Calculated properties

Crystal & Space group & System & Functional & Computed electronic band gap [eV] & measured \\
\hline
Ta3Zr2CN4 & P3m1 & - & r2SCAN & 0.00 & - \\
GaAl$_4$As$_2$Sb$_3$ & I-4m2 & (001) in-plane biaxial strain of -0.5% & DD-PBE0 & 1.34 & - \\
Zr$_6$CAs & R-3 & - & HSE06 & 0.00 & - \\
Ag$_2$HgSiSe$_3$Te & Cm & (010) in-plane biaxial strain of -1.5% & HSE06 & 0.86 & - \\
Sn$_3$GeO$_8$ & Pmmm & - & HSE06@PBE & 2.61 & - \\
TiS$_2$ & R-3m & pressurized to 2 GPa & BEEF-vdW & 0.00 & TiS2 (C6, P-3m1) at ambient pressure: optical gap 0.7 eV (298 K, Ti1+xS2, x near 0) \\
WPt$_5$ & P4/mmm & pressurized to 20 GPa & r2SCAN & 0.00 & - \\
C2H5Cl & P21/c & at 2 GPa & HSE06+D3(BJ) & 7.23 & - \\